Simulation summary

PBEsol run on NiAl intermetallic (space group Pm-3m, cubic), randomly placed Ta atoms on Al sites, defect site fraction 11.8/100 overall, 24% on Al sites, spin-polarized with FM initial guess finished: mean absolute value of the on-site magnetic moments mi = 0.00 μB, maximum absolute atomic magnetic moment = 0.02 μB
r²SCAN run on amorphous-phase Ga2O3, O atom (bonded to 3 Ga; 3.26 Å from the defect) at interstitial H (charge +1; as a hydroxyl; nearest metals Ga at 2.4 Å, Ga at 2.5 Å, Ga at 2.7 Å, Ga at 3.0 Å and Ga at 3.5 Å) (remark: such values missed their lab check; a learned potential made the glass; includes a lasting rearrangement of the glass) finished: oxygen-17 quadrupolar coupling C_Q = 4.62 MHz, EFG asymmetry parameter η = 0.41
rev-vdW-DF2 run on SiH2I2(ads) → SiHI2(ads) + H(ads) on Me-amd-precovered (3.2 nm⁻²) Co/Si-terminated CoSi(100), 1.56 nm² cell, Me-amd: N,N'-dimethylacetamidinate (remark: this method missed its lab check on clean surfaces' barriers; the layer has a lower arrangement that the search missed; the barrier may be too low, as DFT didn't follow the whole path; any barrier to entering the layer is left out) finished: ETS − E(gas-phase reactant) = -0.08 eV
HSE06 on r2SCAN geometries run on amorphous In-Ga-Zn oxide (In:Ga:Zn = 4:1:1), Ga atom (bonded to 4 O at 1.82 to 1.96 Å), defect-free, quenched sample 7 (remark: such values missed their lab check; a learned potential made the glass; the sign means little, as η is near 1) finished: ⁷¹Ga quadrupolar coupling constant C_Q = -20.8 MHz
DD-RSH-CAM run on argutite (GeO2), Ge-site Fe (FeGe) (remark: a further charge may be stable; this method missed its lab check) finished: q_max (stable charge states) = 1 e, lower end of the stable charge-state range = -1 e
HSE06 run on HfSiO4 (space group I41/amd), Si on Hf's site next to Si on Hf's site, charge +2, spin 1, about C1 symmetry, nucleus: O with 1 Si at 1.70 Å and 1 Hf at 2.36 Å, with the most spin finished: ¹⁷O HFC principal value Aii (lowest in magnitude) = 44.2 MHz, ¹⁷O principal hyperfine coupling constant (middle by magnitude) = 46.6 MHz, largest-magnitude principal value of the ¹⁷O hyperfine tensor = -151 MHz, A_iso^core(¹⁷O) = 55.5 MHz
HSE06 at r2SCAN's lattice run on wurtzite ZnO, Cu–Li complex (Cu(Zn)–Li(i)), charge 0, Cs symmetry, local vibrational mode: the highest of 7, mostly of atoms other than the defect's Li (remark: its lab check passed, but had no case like this) finished: harmonic frequency = 674 cm-1
HSE06 run on α-Al2O3 (space group R-3c), F on O's site next to N on O's site, charge -1, spin 1/2, about C1 symmetry, nucleus: N with 4 Al at 1.83 to 1.90 Å, part of the defect, 3.24 Å from the atom with the most spin (remark: this charge is never the stable one) finished: isotropic ¹⁴N hfcc = 12.4 MHz, dipolar hyperfine coupling T of ¹⁴N (A∥ = A_iso + 2T) = 0.77 MHz, CQ(¹⁴N) = -0.66 MHz, EFG asymmetry parameter η = 0.49, atomic spin population (Voronoi partitioning) = 0.023 electrons, s-projected spin magnetization within the atom's PAW sphere = 0.004 electrons